DFT results

transition state in the aqueous oxidation of the Ge-H bond of GeH3-H by H2O2 with NH3, 3 further explicit waters, etchant at 1 mol/L, its parts already together, one-step oxidation; at this point: Ge-O forms, H-O forms, Ge-H breaks, O-O breaks and H transfer by ωB97M-V/SMD//B3LYP-D4 (remark: probably too high, as this functional overestimates saddles with a long O-O bond) → Wiberg bond index of the Ge–H bond to the leaving group 0.59, IAO partial charge of the central Ge 0.43 e, IAO charge q(H) of the leaving atom 0.07 e, Wiberg bond order (WBO) of the forming germanium–oxygen bond 0.19